DFT results

According to SG4, iodine at the tellurium position in hexagonal Sc₆OsTe₂ (#189) (substitution level 1/6) (remark: doubtful: it includes the strain energy of another functional's geometry) has a ΔE_sub of 1.22 eV.

At the mBEEF level, nitrogen at the sulfur position (site 2 of 3) in trigonal SnPtS₃Te (#156) (substitution level 1/12) (remark: doubtful: it includes the strain energy of another functional's geometry) shows a ΔE_sub of 3.64 eV.

At the r²SCAN level, molybdenum at the vanadium position (site 1 of 9) in triclinic V₉Te₈ (#1) (substitution level 1/18) shows a ΔE_sub of 0.52 eV.

At the vdW-DF3-opt2 level, Sn substituting for Si in Zr2Si (I4/mcm) (1 in 8) (remark: doubtful: it includes the strain energy of another functional's geometry) shows a ΔE_sub of 1.27 eV.

According to r2SCAN+D3(BJ), gold at the phosphorus position (site 4 of 4) in β-ZnP₂ (#14) (substitution level 1/16) has a ΔE_sub of 1.80 eV.

At the r2SCAN+D3(BJ)-ATM level, lithium at the germanium position in monoclinic Ge₂N₂O (#8) (substitution level 1/12) (remark: doubtful: it includes the strain energy of another functional's geometry) shows a ΔE_sub of 5.21 eV.

According to r²SCAN, ruthenium at the iron position in tetragonal WFeCo₂ (#123) (substitution level 1/8) (remark: doubtful: the cells may be in different spin or electronic states, so their differences needn't come from the stated change) has a ΔE_sub of -0.44 eV.

According to PBEsol, mercury at the aluminum position in tetragonal TiAl₂ (#139) (substitution level 1/18) has a ΔE_sub of 0.39 eV.